DFT results

crystal  symmetry  case  method  remark  effective mass of electrons [m₀]
half-Heusler TiPtGe  -  +1.6% equibiaxial strain in (001)  PBEsol  doubtful  0.51
Mg5CdO6  C2/m  +1.5% biaxial strain in the (001) plane  LDA  -  0.31